First-principles data

compound  space group  theory  result  experiment
NiSb$_2$F$_8$  C2/c  r2SCAN+U  formation energy from the elements -2.38 eV per atom  -
Lu$_2$O$_2$(CO$_3$)  Cmcm  r²SCAN  electron effective mass for density of states calculations 2.1 mₑ; effective density of states in the conduction band at room temperature 7.4e+19 cm⁻³; energy offset of the second conduction band from the first 0.00 eV; hole effective mass 1.9 mₑ; m$_h$* (DOS) 3.3 mₑ; effective DOS N$_v$ (T = 300 K) 1.5e+20 cm⁻³  -
MgMnSnO$_4$  Imma  r2SCAN+U  separation of the two highest valence bands in the VBM spin channel 0.00 eV  -
RbMgBO3  P213  r²SCAN  bulk-to-shear modulus ratio 2.26; longitudinal speed of sound 5.41 km s⁻¹; transverse elastic wave velocity v$_t$ 2.85 km s⁻¹; average elastic wave velocity v$_m$ 3.19 km s⁻¹; Θ$_D$ 395 K; minimum lattice thermal conductivity 1.1 W m-1 K-1  -
PoCl$_3$F  C2/m  HSE06  computed energy band gap 3.95 eV  -
ZnO  P6$_3$mc  r²SCAN  shear modulus of elasticity 41.5 GPa; E-modulus 114 GPa; Poisson's ratio 0.37; mass per unit volume 5.73 g/cm³; bulk modulus 150 GPa; universal anisotropy index A^U 0.24  ZnO (hexagonal, P63mc): Poisson's ratio 0.358 (293 K, polycrystal average from single-crystal data), bulk modulus 143 GPa (polycrystal, 293 K); ZnO (wurtzite, P63mc): Young's modulus 124 GPa (Voigt average from measured single-crystal stiffnesses); ZnO (zincite, P63mc): shear modulus 44.2 GPa (polycrystal, 298 K, 99% dense, ultrasonic interferometry), density 5.68 g/cm³ (from specific gravity)
NbFeRu$_2$  Fm-3m  r²SCAN  shortest Fe–Ru distance 2.66 Å; shortest Nb–Ru distance 2.66 Å  -
TlCeCuSe$_3$  Cmcm  r2SCAN+rVV10  energy separation between the two highest valence bands 0.00 eV  -